Computed values

Calculations on Sr3NdO4 (P2/c) with r²SCAN+rVV10, from the optical spectrum yield a Drude plasma energy ħω_p of 3.69 eV.